DFT results

Formula, Space group, System, Theory, Result
tetragonal KLiZnCl4, "I-4, no. 82", -, r2SCANh, heat of formation -1.9 eV per atom
tetragonal ScTaPd2Sn2, "I-42d, no. 122", -, r2SCAN, net spin moment 0.0 μB per atom
rhombohedral Li2CaBeN2, "R-3m, no. 166", -, HSE06, calculated band gap Eg 3.0 eV
Ag(BF4)F, C2/c, -, r2SCAN, heat of formation -2.3 eV per atom
MgAgAs-type LuPtSb, -, -, r2SCAN+rVV10, mean atomic volume 23 Å³/atom
tetragonal BaSr2ScSe4Cl, "I4/mcm, no. 140", -, PBE, heat of formation -2.0 eV per atom
orthorhombic KBeF3, "Pbcm, no. 57", -, r2SCAN+rVV10, heat of formation -3.4 eV per atom
hexagonal MoBr3, "P63/mcm, no. 193", element: Mo, PBEsol+U+V, mean linear-response U 3.60 eV; average intersite interaction V with the ligands from linear-response theory 0.31 eV; d-orbital contribution to the valence band maximum from PBEsol+U+V 30 %
211 MAX phase Nb2AlC, -, compare: mixture, PBEsol against the same mixture, ΔE vs. competing-phase mixture (PBEsol) -22 meV/atom
rhombohedral Li5Zr4N7, "R3m, no. 160", -, r2SCAN, net spin moment 0.0 μB per atom
CaBe(CO3)2, Ibam, -, HSE06, calculated band gap Eg 6.8 eV
Ba3MnTc2O9, R-3m, -, r2SCAN+U, theoretical density 6.44 g/cm^3; energy relative to competing phases 3 meV/atom